Simulation summary

Ba2 Ca1 Sb2 (P-3m1) by EV93 -> directionally averaged hole effective mass (harmonic mean) 0.364 m₀